Calculated properties

Sn2S3 in P-3m1, no. 164; rVV10; density of states within about 0.2 eV of the Fermi energy: 0.406 states/eV per atom
Pd2BaP2 in I4/mmm, no. 139; hybrid DFT (HSE06); density of states within about 0.2 eV of the Fermi energy: 0.495 states/eV per atom